Calculated properties

C-doped Σ5 (310)[001] symmetric tilt grain boundary in bcc Mo, interstitial solute, areal density 3.19 nm⁻² by LAK + Landauer transport (remark: the same calculation in r2SCAN missed its lab check on pure metals' clean boundaries; the solute changed the boundary's structure) -> specific resistance added to the clean boundary's 0.372 fΩ m², specific resistance 1.07 fΩ m², mean electron reflection probability 56.0 %, Landauer conductance per area 0.5211 ×10¹⁵ S/m²
W at the symmetric tilt GB in hcp Ru with boundary plane (10-12) and tilt axis [1-210], substituted for Ru, areal solute concentration 1.46 atoms/nm² by PBEsol + Landauer transport (remark: the same calculation in r2SCAN missed its lab check on pure metals' clean boundaries; may not be converged) -> specific resistance added to the clean boundary's 0.002 fΩ m², specific resistance 0.547 fΩ m², mean electron reflection probability 48.7 %, Landauer conductance per area 0.8903 ×10¹⁵ S/m²
C (interstitial) at a grain boundary in RuAl (CsCl prototype, asymmetric Σ75, (3 -4 0)/(2 -11 10), 52.2°), site ranked 113 of 125 by stability with a machine-learned interatomic potential (1 = most stable), 0.75 solute atoms/nm² by LAK + Landauer transport (remark: the same calculation in r2SCAN missed its lab check on pure metals' clean boundaries) -> specific resistance added to the clean boundary's 0.275 fΩ m², specific resistance 1.69 fΩ m², mean electron reflection probability (incident from the (3 -4 0) grain) 69.5 %, mean electron reflection probability (incident from the (2 -11 10) grain) 69.7 %, Landauer conductance per area 0.4123 ×10¹⁵ S/m²
aluminum at a coherent Σ3 (111)[1-10] twin boundary in face-centered cubic copper, substituted for Cu, areal solute concentration 6.02 atoms/nm² by LAK + Landauer transport (remark: the same calculation in r2SCAN missed its lab check on pure metals' clean boundaries; the solute hardly binds there; the solute's site lies off the boundary plane; may not be converged) -> specific resistance added to the clean boundary's 0.0732 fΩ m², specific resistance 0.0989 fΩ m², mean electron reflection probability 9.93 %, Landauer conductance per area 1.004 ×10¹⁵ S/m²
substitutional Cu on Ni sites at the Σ3 (112)[1-10] STGB in CsCl-structured NiAl, solute coverage 2.49 atoms/nm² by r2SCAN + Landauer transport (remark: this method missed its lab check on pure metals' clean boundaries; may not be converged) -> specific resistance added to the clean boundary's 0.011 fΩ m², specific resistance 0.302 fΩ m², mean electron reflection probability 24.0 %, Landauer conductance per area 0.7958 ×10¹⁵ S/m²
P at the Σ5 [001] symmetric tilt grain boundary with (210) boundary plane in fcc Ir, substituted for Ir, areal solute concentration 1.21 atoms/nm² by LAK + Landauer transport (remark: the same calculation in r2SCAN missed its lab check on pure metals' clean boundaries; may not be converged) -> specific resistance added to the clean boundary's 0.113 fΩ m², specific resistance 0.598 fΩ m², mean electron reflection probability 54.7 %, Landauer conductance per area 0.9150 ×10¹⁵ S/m²
S at the Σ11 (113)[1-10] symmetric tilt grain boundary in fcc Rh, interstitial solute, areal density 1.19 nm⁻² by r2SCAN + Landauer transport (remark: this method missed its lab check on pure metals' clean boundaries; may not be converged) -> specific resistance added to the clean boundary's 0.039 fΩ m², specific resistance 0.233 fΩ m², mean electron reflection probability 35.5 %, Landauer conductance per area 1.523 ×10¹⁵ S/m²